DFT results

With PBE+D3(BJ), we obtain for a nanosheet of indium monosulfide (bilayer, 180° twist, S on top of In) a bilayer binding energy of 0.287 J/m².

Calculations on a nanosheet of Pt$_{3}$Se$_{4}$Te$_{2}$ (bilayer, 0° twist, Se atop Se) with PBE+D3(BJ) yield a bilayer binding energy of 0.385 J/m².

Calculations on a sheet of MoSTe (two layers, parallel, Te over a hollow) with r2SCAN+rVV10 yield a bilayer binding energy of 0.368 J/m².

Calculations on a nanosheet of magnesium chloride (180°-twisted bilayer, Cl-on-Cl stacking) with PBE+D4 yield a bilayer binding energy of 0.104 J/m².

With revPBE+D3(BJ), we obtain for a sheet of BiSbSe2Te (two layers, turned 180°, Se over Te) a bilayer binding energy of 0.583 J/m².

With HSE03, we obtain for a nanosheet of GeBi$_{2}$SeTe$_{3}$ (bilayer, 0° twist, Se atop Bi) (remark: doubtful: it includes the strain energy of another functional's geometry) a bilayer binding energy of -0.018 J/m².

Calculations on a sheet of WSTe (two layers, parallel, S over W) with PBE+D3(BJ) yield a bilayer binding energy of 0.603 J/m².

Calculations on a sheet of PtS2 (two layers, parallel, S over S) with r2SCAN+D3(BJ)+SOC yield a bilayer binding energy of 0.223 J/m².

With PBE+D3(BJ), we obtain for a sheet of ZrSSe (two layers, parallel, S over Se) a bilayer binding energy of 0.274 J/m².

Calculations on a nanosheet of ordered In$_{0.5}$Ga$_{0.5}$Te (bilayer, 0° twist, Te at the hollow site) with PET-MAD-S 1.6+D3(BJ) (machine-learned potential) yield a bilayer binding energy of 0.270 J/m².

Calculations on a sheet of SnSiCS (two layers, turned 180°, Sn over S) with PBE+D3(BJ) yield a bilayer binding energy of 0.223 J/m².

With PBE+D4, we obtain for a sheet of Bi2Se3 (two layers, turned 180°, Se over Se) a bilayer binding energy of 0.204 J/m².